First-principles data

According to DFT (LDA), substitutional C on the N site in Zr3InN2 (P63/mmc) (1/12 substitution) has a DOS within ~0.4 eV of E_F of 0.485 states/eV per atom.
At the BEEF-vdW level, Cd substituting for Hg (site 5 of 5) in Hg5SeTe4 (Cm) (1 in 15) (remark: doubtful: it includes the strain energy of another functional's geometry) shows an energy of substitution of -0.82 eV.
According to evGW@r2SCAN, substitutional Au on the Si site in SiO2 (P6322) (1/12 substitution) (remark: doubtful) has a computed widest gap in the density of states around E_F of 4.167 eV. In the lab, undoped SiO2 (quartz, P3121) shows a band gap of 9.0 eV (approximate).
At the DFT-r2SCAN level, a (010) slab of Cu2HgSiS3Se (Cm) (15.5 Å thick) shows a CBM depth below vacuum of 4.73 eV.
According to HSE06+D3(BJ), a two-dimensional crystal of PtNiS4 (P2/m) (2 layers thick) has a computed band-gap energy of 0.67 eV.
At the DFT-PBEsol level, the neutral Au vacancy in MgAu2O4 (C2/c) (28 atoms per supercell) (remark: doubtful: it relaxed to a cell whose proportions differ from the given one's by over 8%) shows a total magnetic moment per cell of 3 Bohr magnetons and a largest local magnetic moment (spin contribution) of 0.549 Bohr magnetons.
At the DFT-PBEsol level, substitutional Ge on the Sb site in Na4Ag2PSb (Amm2) (1/4 substitution) (remark: doubtful: the moment doesn't fit the electron count, so bands are partly filled on this k-mesh) shows a total magnetic moment per cell of 0.723 Bohr magnetons and a largest local magnetic moment (spin contribution) of 0.149 Bohr magnetons.
According to MACE-MPA-0 (machine-learned potential), WPd3Cu2 (P4/mmm) (remark: without LO-TO splitting) has a maximum zone-center phonon frequency (no LO-TO splitting) of 216 1/cm.
According to DFT-PBEsol, CaMg5AlIn (C2/c) has a volumetric mass density of 2.714 g/cc, a mean nearest-neighbour (NN) spacing of 2.963 Å and an average distance from Al to its 9 nearest neighbors of 3.032 Å.
At the DFT-r2SCAN level, substitutional Pd on the Au site in Zr4AuSnC2 (P-6m2) (1/4 substitution) shows a DOS within ~0.4 eV of E_F of 0.496 states/eV per atom.
At the DFT-r2SCAN level, Co substituting for Ti in 1T-TiTe2 (P-3m1) (1 in 9) shows a DOS within ~0.4 eV of E_F of 0.430 states/eV per atom.
According to SCAN+rVV10, Sc2Te3 (R-3c) has a reciprocal of the direction-averaged inverse hole effective mass of 0.151 mₑ.
At the DFT-PBEsol level, a (010) slab of FeTi2Si2 (C2/m) (7.5 Å thick) shows a surface energy γ of 2.72 J/m^2.
According to r2SCAN+D3(BJ), a neutral Sn vacancy (site 2 of 2) in Sn4PtS10 (P-3m1) (45-atom cell, from the pure elements) has a formation energy E_f of 3.68 eV.
According to r2SCAN+rVV10, substitutional Mn on the Co site in Fe2Co (I4/mmm) (1/9 substitution) has a DOS within ~0.4 eV of E_F of 0.407 states/eV per atom, a spin polarization near the Fermi level of -31.54 % and a largest local magnetic moment (spin contribution) of 3.002 Bohr magnetons.
At the DFT-r2SCAN level, HfZrNb4Al8 (P4/mmm) shows a DOS within ~0.4 eV of E_F of 0.390 states/eV per atom and an E_mix (ref. ZrNb2Al4 and HfNb2Al4, both I4/mmm) of 0.002 meV per atom.
At the HSE12s level, a (001) slab of Ir2NiO6 (P42/mnm) (4.6 Å thick) (remark: doubtful) shows an IP of 6.09 eV.
At the DFT-PBEsol level, tetragonal WO3 (P4/nmm) shows an absorption edge at α = 10 μm⁻¹ of 1.892 eV and a real refractive index (193 nm) of 1.184. Experimentally, WO3 (P21/c) has a refractive index of 2.5 (single crystal, 298 K, mean of principal indices, modified Chaulnes method).
According to HISS, the (100) surface of GaB2P3 (Imm2) (10.1 Å film) has a CBM depth below vacuum of 4.50 eV.
According to DFT-PBEsol, Ta5Rh (Cmmm) has a Θ_D (elastic) of 280.6 K.
At the SevenNet-0 (machine-learned potential) level, substitutional Hf on the Ca site (6-fold site) in Ca3Zn (Cmcm) (1/18 substitution) shows an energy of substitution of 1.60 eV.
At the MS1 level, a film, in (001) orientation, of Mg4PdBi (thickness: approx. 10 Å, indexing: ordered cell) shows a computed band-gap energy of 0.00 eV.
At the DFT (LDA) level, the neutral In vacancy (site 2 of 5) in In5GaP5Sb (Pmm2) (24-atom cell, μ_i = μ_i(pure element)) (remark: doubtful: it includes the strain energy of another functional's geometry) shows a formation energy E_f of 2.56 eV.
According to DFT-HSE06, a film, in (100) orientation, of Ta4Mo (thickness ≈ 11 Å, indexed as {210} in the underlying cubic cell) has a DOS within ~0.2 eV of E_F of 0.786 states/eV per atom.
According to PET-MAD-S 1.6 (machine-learned potential), a (110) slab of ZrAuIn (F-43m) (11.3 Å thick) has a surface energy γ of 1.60 J/m^2.
At the DFT-r2SCAN level, substitutional In on the Sn site (next to 2 S and 4 Se) in Pb4Sn2S3Se3 (P1) (1/4 substitution) (remark: doubtful: it includes the strain energy of another functional's geometry) shows an energy of substitution of 0.01 eV.
According to TM, Ge substituting for C (next to 4 Si) in Ta2TiSi2C5 (P3m1) (1 in 15) has a DOS within ~0.4 eV of E_F of 0.308 states/eV per atom.
According to DFT-r2SCAN, Ce2Br5 (P21/m) has a mean atomic volume of 32.7 Å^3/atom.
At the DFT-HSE06 level, substitutional W on the Ti site (site 3 of 3) in Ti3PtSi4 (Pm) (1/12 substitution) (remark: doubtful: it includes the strain energy of another functional's geometry) shows an energy of substitution of 1.66 eV.
At the r2SCAN+SOC level, MgSc5Ir4 (P4/mmm) (remark: doubtful: it includes the strain energy of another functional's geometry) shows an E_f of -0.93 eV atom⁻¹.
According to DFT-r2SCAN, substitutional Sn on the Ga site in GaAlSb2 (Pca21) (1/8 substitution) (remark: doubtful: the cells may differ in a second way, such as a distortion that only some of them made, so their differences needn't come from the stated change) has an average distance from the dopant site to its 4 nearest neighbors of 2.919 Å.
At the DFT-HSE06 level, the (001) surface of Ti6CO2 (Pnnm) (8.9 Å film) shows a WF of 2.99 eV.